Calculated properties

Formula, Case, Functional, Remark, Result
Al(CH3) adsorbed on Rh(111), 1.01 nm² cell, r2SCAN+rVV10//rev-vdW-DF2, not checked against measurements; the slab's lower magnetic state isn't used, "adsorbate formation energy averaged over the layer, 9.9 nm⁻², with chemical potentials set by Al(s), CH4(g) and H2(g) -1.28 eV; adsorbate formation energy averaged over the layer, 11.9 nm⁻², with chemical potentials set by Al(s), CH4(g) and H2(g) -0.75 eV"
atomic Al on the Al-terminated RuAl(100) surface, 1.07 nm² cell, rev-vdW-DF2, not checked against measurements; at best metastable in rev-vdW-DF2, mean energy of formation per adsorbate from Al(s) at 14.9 per nm² 0.03 eV; mean energy of formation per adsorbate from Al(s) at 16.7 per nm² 0.09 eV